First-principles data

trigonal CoZrRuO6 (P-31c, #163) by r2SCAN+U -> mass density 5.97 g/cm³, ΔE vs. competing phases 57 meV atom⁻¹
B1 MgO, no spin by r2SCAN+U+rVV10 -> mass density 3.62 g/cm³; vs expt.: MgO (periclase, Fm-3m): density = 3.57 g/cm³ (ceramic, 298 K)
Ca4Cu3TiO9 (Ima2) by r2SCAN+U -> mass density 4.29 g/cm³, ΔE vs. competing phases 55 meV atom⁻¹
Mn2BiSb (P-6m2) by r²SCAN -> mass density 7.95 g/cm³, ΔE vs. competing phases 3 meV atom⁻¹, atomization energy per atom 2.96 eV per atom, N(EF) 0.39 per eV per atom